According to PBE, orthorhombic Pr2Co3Ge5 (Ibam, no. 72) has a formation energy from the elements of -0.57 eV atom⁻¹.
At the LDA level, Ga4P2AsSb (Pmm2) (remark: doubtful: it includes the strain energy of another functional's geometry) shows a formation energy from the elements of -0.27 eV atom⁻¹.
According to vdW-DF-cx, half-Heusler LiMgBi has a formation energy from the elements of -0.43 eV atom⁻¹.
At the PBE+D3(BJ) level, ZnSn5O6 (Cm) shows a formation energy from the elements of -1.30 eV atom⁻¹.
At the PBEsol level, orthorhombic Bi3AlO6 (Imm2, no. 44) shows a formation energy from the elements of -1.56 eV atom⁻¹.
According to PET-MAD-S 1.6 (machine-learned potential), orthorhombic GeSiCSn (Pmm2, no. 25) has a formation energy from the elements of 0.45 eV atom⁻¹.
According to PBEsol, MgHfTiO5 (Amm2) has a formation energy from the elements of -3.26 eV atom⁻¹.
At the PBE level, monoclinic BaLa2ZrO6 (P21/c, no. 14) (remark: doubtful: it includes the strain energy of another functional's geometry) shows a formation energy from the elements of -3.21 eV atom⁻¹.
According to PBE, rhombohedral Li2TaNbSe6 (R3, no. 146) has a formation energy from the elements of -0.76 eV atom⁻¹.
According to LDA, orthorhombic VMnB4 (Pmmm, no. 47) (remark: doubtful: it includes the strain energy of another functional's geometry) has a formation energy from the elements of -0.50 eV atom⁻¹.
According to SevenNet-l3i5 (machine-learned potential), trigonal HfTaC (P3m1, no. 156) has a formation energy from the elements of -0.64 eV atom⁻¹.
At the r²SCAN level, tetragonal ordered Mg0.2Hg0.8S (I-4, no. 82) (remark: doubtful) shows a formation energy from the elements of -0.48 eV atom⁻¹.
According to PET-MAD-S 1.6 (machine-learned potential), rhombohedral ordered Ge0.2Si0.8C (R3m, no. 160) has a formation energy from the elements of -0.19 eV atom⁻¹.
According to PET-OMat-S (machine-learned potential), Mn5Si3-type Zr5Si3 (P63/mcm) has a formation energy from the elements of -0.82 eV atom⁻¹. As measured, Zr5Si3 (P63/mcm) has a formation enthalpy of -613 kJ/mol, or -0.794 eV/atom.
At the PBE level, orthorhombic Pb2SbPO6 (Pmm2, no. 25) shows a formation energy from the elements of -1.30 eV atom⁻¹.
At the r²SCAN level, KGeI3 (Pm-3m) shows a formation energy from the elements of -0.95 eV atom⁻¹.
At the PET-OMat-S (machine-learned potential) level, tetragonal Sr2GaNbN4 (P4mm, no. 99) shows a formation energy from the elements of -0.79 eV atom⁻¹.
At the r2SCAN+rVV10 level, orthorhombic Pb3SO6 (Cmcm, no. 63) shows a formation energy from the elements of -1.48 eV atom⁻¹. As measured, Pb3SO6 (P21/m) has a formation enthalpy of -334.4 kcal/mol (298 K).
According to PBE, Sr2HfTiO6 (Pmm2) (remark: doubtful: it includes the strain energy of another functional's geometry) has a formation energy from the elements of -3.26 eV atom⁻¹.
According to revPBE, TaSiC2 (P3m1) (remark: doubtful: it includes the strain energy of another functional's geometry) has a formation energy from the elements of -0.07 eV atom⁻¹.
At the PBE+U level, orthorhombic La2TiMnO7 (Cmc21, no. 36) shows a formation energy from the elements of -3.29 eV atom⁻¹.
At the MACE-MPA-0 (machine-learned potential) level, orthorhombic hafnium disilicide (Fddd, no. 70) shows a formation energy from the elements of -0.47 eV atom⁻¹.
According to PBE, orthorhombic Sr4Al2PN (Amm2, no. 38) has a formation energy from the elements of -0.38 eV atom⁻¹.
According to PBE, rutile ruthenia (remark: doubtful: it includes the strain energy of another functional's geometry) has a formation energy from the elements of -1.02 eV atom⁻¹. In experiments on it, the formation enthalpy is -72.8 kcal/mol (298 K).
At the r²SCAN level, monoclinic PtPdNi2Si2Ge2 (Pm, no. 6) shows a formation energy from the elements of -0.43 eV atom⁻¹.
According to PBEsol, orthorhombic Ti4CN3 (Cmmm, no. 65) has a formation energy from the elements of -1.72 eV atom⁻¹.
At the PBE level, La2YScO6 (P3m1) shows a formation energy from the elements of -3.44 eV atom⁻¹.
At the r2SCAN+SOC level, Hf2Ru5N7 (C2/m) (remark: doubtful: it includes the strain energy of another functional's geometry) shows a formation energy from the elements of -0.19 eV atom⁻¹.
At the MACE-MPA-0 (machine-learned potential) level, Ca2PbP2 (P-4m2) shows a formation energy from the elements of -0.69 eV atom⁻¹.
At the PBE level, orthorhombic Hf3SiO8 (Pmm2, no. 25) shows a formation energy from the elements of -3.11 eV atom⁻¹.
According to PBE, Cu2GaAl2 (P3m1) has a formation energy from the elements of -0.12 eV atom⁻¹.
According to LDA, calcium dicarbide-II has a formation energy from the elements of 0.09 eV atom⁻¹. Experiment gives CaC2 (α) a formation enthalpy of -62.8 kJ/mol (298 K).